Within HSE06 on r²SCAN+rVV10 geometries, Cr_Ga at the 180° domain wall parallel to (10-10) in hexagonal wurtzite GaN (IDB* zigzag inversion boundary, net charge 0 on the defect, defect density on the wall 1 per 99 Å², wall moving as a whole flat front) (remark: not checked against measurements) is found to have a migration barrier for the domain-wall step through the defect, easier direction of 3.055 eV, an E_a for the wall step through the defect, harder direction of 3.305 eV, an overall energy barrier for the domain wall to pass the defect, easier direction of 3.695 eV, an overall barrier to wall passage through the defect, higher-barrier direction of 3.706 eV and a ΔE‡ for motion of the undefected domain wall, same area of wall of 3.425 eV.
The Zr-F pair (Zr(Hf)–F(O)) in ferroelectric orthorhombic hafnium oxide (lowest-energy configuration for each charge state) was studied in hybrid DFT (HSE06) (remark: not checked against measurements), where its V_rel (q = 0) equals 3.5 Å³.
A surface O atom (bonded to H and 2 Y; donating an H bond to O; 0.1 Å above the adsorbate-free surface's top heavy atom) beside reacted acetylacetone (enol) (split into C5H7O2 (on Y) and H (on O)) on bixbyite-phase Y2O3(111) after hydroxylation, with 3.1 OH/nm² in bridging positions (θ = 0.52 nm⁻²) was studied in r²SCAN ΔSCF on r²SCAN+rVV10 geometries (remark: its lab check passed, but had no case like this; other products may be lower), where its E_B(O 1s) (adsorbate-free surface E_vac = 0, calibrated to one experimental line) equals 534.44 eV, its oxygen 1s core-electron binding energy shift (ΔCEBE) from the same level in the substrate equals 1.55 eV, its O 1s initial-state shift vs. the substrate line equals 0.44 eV and its final-state term of ΔE_B(O 1s) relative to the substrate peak equals 1.11 eV.
Within ωB97X-D3(BJ), an intermediate of the gas-phase ligand exchange between ZrF4 and Al(N(CH3)2)3 giving Zr(N(CH3)2)F3 and Al(N(CH3)2)2F (2S+1 = 1, both reactant-side and product-side bonds present) is found to have a ΔS with respect to the free reactants at 298 K and 1 bar of -176.5 J/(mol K), a Zr–N distance for the extra bond between the two reactants of 2.38 Å, a Mayer bond order (MBO) of the additional Zr–N bond linking the reactants of 0.41 and a q_Hirshfeld (first reactant fragment) of -0.25 e.
A Re dopant on a W site in tungsten mononitride in Pm-3m, no. 221 was studied in optB86b-vdW on r²SCAN geometries (remark: not checked against measurements), where its solution energy of Re relative to bulk Re and bulk W equals 0.75 eV.
The reaction Ga(CH3)3(g) → Ga(CH3)2* + CH3* (dissociative adsorption; Ga(CH3)2 goes to the N atom and CH3 to the Ga atom) at two bonded surface atoms (bare Ga and bare N) on clean (110) face of GaAs (surface cell area 1.35 nm²) was studied in r²SCAN+rVV10, where its Ga-N bond length of the newly formed bond in the product equals 1.94 Å and its C-Ga bond length of the newly formed bond in the product equals 1.99 Å.
the reaction NH3* → NH2* + H* on Ru(10-15) precovered with 1.8 acac per nm² (1.69 nm² cell, acac: acetylacetonate) was studied in RPBE//rev-vdW-DF2 (remark: not checked against measurements), where its ΔE of reaction with adsorbates at infinite separation equals -0.12 eV.
Within DFT (r2SCAN), an O atom (bonded to 4 In; 3.83 Å from the defect) at interstitial H (charge -1; as a hydroxyl; nearest metals Zn at 2.6 Å, Ga at 2.7 Å, In at 2.7 Å, In at 2.7 Å and Zn at 3.1 Å) in amorphous 2:1:1 indium-gallium-zinc oxide (remark: not checked against measurements; a learned potential made the glass; it may ionize in a larger cell; metals trap two of the electrons, and in HSE06 such forms are almost never as stable as charge +1; without the cell's charged background, about 0.2 eV higher per unit of positive charge; with the core hole its sign may differ) is found to have an initial-state contribution to the O 1s binding energy shift from the average over O atoms in the defect-free film of 0.34 eV and an initial-state O 1s core-level shift (CLS) from the same atom's binding energy in the pristine structure of 0.13 eV.
Within r²SCAN with semicore states, an O atom (bonded to 2 In and 2 Zn at 1.94 to 2.20 Å) in a-In-Zn-O (cation ratio In:Zn = 1:2) (sample 6, generated by quenching, no defect introduced) (remark: such values missed their lab check; a learned potential made the glass) is found to have a ¹⁷O QCC (C_Q) of -2.04 MHz.
The Si-Al pair (Si(N)–Al(Si)) in beta-silicon nitride in P6_3/m, no. 176 (N site with Si coordination number 3 and average bond distance 1.74 Å, supercell moment 0 μB for charge 0, 1 μB for charge -1, metastable atomic arrangement for charge 0) was studied in hybrid DFT (HSE06) (remark: one charge is never the lowest (negative U); the pair isn't bound at some charges; such values missed their lab check), where its free-to-bound emission linewidth at 0 K (electron capture in charge state 0) equals 0.62 eV and its 0 K emission peak width (FWHM) for capture of a VBM hole by the -1 charge state equals 0.53 eV.
Within ωB97X-D3(BJ), the ligand-exchange pathway from PtCl2(CO)2 + Al(C2H5)3 to Pt(C2H5)Cl(CO)2 + Al(C2H5)2Cl in the gas phase is found to have an activation entropy at 298 K and 1 bar relative to the separated reactants on the singlet surface of -206.2 J/(mol K) and a ZPE contribution to ΔH‡ relative to the separated reactants on the singlet surface of 6.4 kJ mol⁻¹.
a Si vacancy near the interface of HfO2/SiO2 on Si(110) (0.8 Å into the Si from interface 1, the upper (110) face of Si against SiO2, at a site bonded to 1 O + 3 Si) was studied in hybrid DFT (HSE06) (remark: one site in one model; one charge is only metastable; includes a wider rearrangement of the stack; this method missed its lab check; includes rebonding), where its ΔQ between the relaxed geometries of charge states +2 and 0 equals 24.6 amu^½ Å.
Interstitial Ru in α-NbO2 in I41/a was studied in DFT (r2SCAN) (remark: this charge state isn't settled), where its shortest Ru–O separation, defect charge +6 equals 1.99 Å, its shortest Ru–O separation, defect charge +5 equals 2.02 Å, its shortest Ru–O separation, defect charge +4 equals 2.03 Å, its shortest Ru–O separation, defect charge +2 equals 2.03 Å and its shortest Ru–O separation, defect charge 0 equals 2.01 Å.
Cl-passivated Ge(111) slab, one Cl per top Ge atom, with 4.8 Cl per square nanometre adsorbed on it (surface unit cell of 1.25 nm²) was studied in r²SCAN+rVV10 (remark: a rebuilt layer, which a real surface needn't reach), where its mean net atomic charge (Bader) of added Cl with 1 Ge neighbours equals -0.50 e and its mean Cl-Ge bond distance for added Cl coordinated to 1 Ge equals 2.146 Å.
Those unreacted O-H bonds that were held in place (5 per cell) around the step O-H* + O-Si(SiCl3)Cl2* → (O)2Si(SiCl3)Cl* + HCl (earlier: Si2Cl6 binds at O-H and loses Cl as HCl; SiCl3 = trichlorosilyl) on amorphous InGaZnO4 with 6.9 OH per nm² (1.2 nm² cell) was studied in finite-field PBEsol (remark: not checked against measurements; one small patch, and a learned potential made the glass; another conformer than in r2SCAN+rVV10; each bond is taken as a local mode), where its total IR intensity of their stretching modes before the reaction step (electric field normal to the surface) equals 102 km/mol.
Within RPBE//r²SCAN+rVV10, the etch step (*O)SiF(CH3)2 + HF(g) + NH3(g) → *OH + NH3(g) + SiF2(CH3)2(g) (HF breaking the last Si-O back bond, with NH3 as the proton's relay) on α-cristobalite SiO2(101) surface with 4.9 single silanols/nm² (1.63 nm² supercell) (remark: not checked against measurements) is found to have a ΔE_rxn with reactants and products at infinite separation of -0.36 eV, an adsorbed product complex energy with respect to the isolated reactants of -0.66 eV and a desorption energy E_des of both gas-phase products of 0.30 eV.